crystal  case  functional  average distance between the defect O atom and 3 neighboring Si atoms [Å]
4H-CSi  Sc-O pair (Sc_Si–O_i), 4H polytype, charge state -3, point group Cs  PBEsol at r2SCAN's lattice  1.783